Calculated properties

tetragonal Co2MnNi in I-4m2, No. 119 by LDA → DOS within ~0.2 eV of EF 1.498 states/eV per atom, average electron speed at the Fermi level 1.891 10⁵ m/s, spin polarisation near the Fermi level 16.42 %, Hill shear modulus 148.0 GPa, Hill-averaged Young's modulus 374.7 GPa, elastic constant C11 383.6 GPa
rhombohedral F6KRh in R-3, No. 148, biaxial ε∥ = +2%, (10-10) plane by PBEsol+SOC → DOS within ~0.2 eV of EF 0.757 states/eV per atom, max. atomic spin moment ms 1.139 μ_B, maximum magnitude of the site-projected orbital moment 0.211 μ_B
rhombohedral AuIn3Zr2 in R-3m, No. 166 by HSE12 → DOS within ~0.2 eV of EF 0.341 states/eV per atom
tetragonal Ge2Mn2U in I4/mmm, No. 139, biaxially strained by +3.6% in the (001) plane, cell otherwise fixed by HISS → DOS within ~0.2 eV of EF 0.259 states/eV per atom, spin polarisation near the Fermi level -4.21 %, max. atomic spin moment ms 4.293 μ_B
tetragonal CuPd2Ta in P4/mmm, No. 123 by HSE06 → DOS within ~0.2 eV of EF 0.369 states/eV per atom, average electron speed at the Fermi level 7.660 10⁵ m/s
orthorhombic CuFO2 in C222_1, No. 20, biaxial ε∥ = -1%, (001) plane by HLE17 → DOS within ~0.2 eV of EF 0.177 states/eV per atom
tetragonal As4Hf2Pd in P-4m2, No. 115, under +0.75% shear between [110] and [001] by rMS-RPBEl → DOS within ~0.2 eV of EF 0.336 states/eV per atom
cubic AlNiTaW in F-43m, No. 216 by HSE06 → DOS within ~0.2 eV of EF 0.233 states/eV per atom, average electron speed at the Fermi level 2.330 10⁵ m/s
TiMnFe4 in F-43m by WC → DOS within ~0.2 eV of EF 0.791 states/eV per atom, spin polarisation near the Fermi level 23.83 %, max. atomic spin moment ms 3.257 μ_B
cubic AlMnNbRh in F-43m, No. 216 by LDA → DOS within ~0.2 eV of EF 0.107 states/eV per atom
rock-salt chromium monocarbide, biaxial ε∥ = -2%, (001) plane by PBEsol → DOS within ~0.2 eV of EF 1.027 states/eV per atom, average electron speed at the Fermi level 3.033 10⁵ m/s, ΔE vs. the undeformed cell 15.78 meV atom⁻¹, average of the two in-plane principal stresses (tension taken as positive) -16.09 GPa
tetragonal InIrTaTc in P4_2/mmc, No. 131 by optB88-vdW → DOS within ~0.2 eV of EF 0.164 states/eV per atom
Fe5Ir in Cmmm by r2SCAN-L → DOS within ~0.2 eV of EF 0.664 states/eV per atom, spin polarisation near the Fermi level 25.64 %, max. atomic spin moment ms 2.646 μ_B
cubic CdHg2La in Fm-3m, No. 225, lattice parameters set to LaHg2Tl values by LDA (remark: doubtful) → DOS within ~0.2 eV of EF 0.380 states/eV per atom, average electron speed at the Fermi level 9.747 10⁵ m/s
Au2CuSn4 in C2/m, +4.5% biaxial strain in the (010) plane by LDA → DOS within ~0.2 eV of EF 0.393 states/eV per atom
W2Mo3 in C2/m, on the lattice of Nb2Mo3 by PBEsol → DOS within ~0.2 eV of EF 0.546 states/eV per atom
trigonal S2Se4TaTi2 in P3m1, No. 156, lattice parameters set to Ti2VS2Se4 values by OFR2 → DOS within ~0.2 eV of EF 0.354 states/eV per atom
CrMnNi6 in P4/mmm by TPSS → DOS within ~0.2 eV of EF 1.092 states/eV per atom, spin polarisation near the Fermi level 19.83 %, max. atomic spin moment ms 3.323 μ_B
rhombohedral ordered GaAs0.5Sb0.5 in R3m, No. 160, biaxial ε∥ = -1%, (10-10) plane by LDA → DOS within ~0.2 eV of EF 0.031 states/eV per atom
tetragonal CSi3 in P-4m2, No. 115 by PBEsol → DOS within ~0.2 eV of EF 0.089 states/eV per atom
BaPdPO6 in P312 by r2SCAN (remark: doubtful: the average over energy may be far from the value at the Fermi level itself, and can even change the other way) → DOS within ~0.2 eV of EF 0.547 states/eV per atom
trigonal Pd2RuSi4W2 in P3m1, No. 156, lattice parameters set to W2RuNi2Si4 values by r2SCAN+rVV10 → DOS within ~0.2 eV of EF 0.396 states/eV per atom
trigonal InNbSiTa in P-3m1, No. 164 by PBEsol → DOS within ~0.2 eV of EF 0.587 states/eV per atom, Hill shear modulus 59.72 GPa, Hill-averaged Young's modulus 155.7 GPa, elastic constant C11 180.8 GPa, elastic constant C12 87.81 GPa, elastic constant C13 119.9 GPa
cubic perovskite CaNbO3 by PBEsol → DOS within ~0.2 eV of EF 0.235 states/eV per atom, Hill shear modulus 65.78 GPa, Hill-averaged Young's modulus 177.2 GPa, elastic constant C11 391.2 GPa, elastic constant C12 93.10 GPa, elastic constant C44 35.27 GPa